Simulation summary

Crystal  System  Theory  Remark  Pseudocubic lattice parameter, shortest axis [angstrom]  Middle pseudocubic lattice parameter [angstrom]  Longest pseudocubic lattice parameter [angstrom]
lanthanum-doped ZrO2, antipolar orthorhombic phase (Pbca), 6.25% of cation sites doped, 1.56% of oxygen sites vacant as compensation  clamped to the polar phase's (001) plane at -2% biaxial strain, in its own lowest orientation, one quasi-random Zr30La2O63 cell  r²SCAN+rVV10  not checked against measurements  4.985  5.194  5.299